Simulation summary

According to r2SCAN+rVV10, Ni$_{5}$Au$_{7}$AgSb$_{3}$ (No. 38) has a N(E) within ~0.4 eV of E$_{F}$ of 0.602 states/eV per atom.

According to PBE, Sc$_{5}$Al$_{3}$N$_{8}$ (No. 10) (54% unlike-species pairs, Pm ordering) has a calculated E$_{g}$ (direct) of 0.482 eV.